Q: What does PET-OMat-S (machine-learned potential) give for In6NSb5 [Pmmm] (remark: without LO-TO splitting)?
A: The highest Γ-point phonon frequency is 123 cm^-1.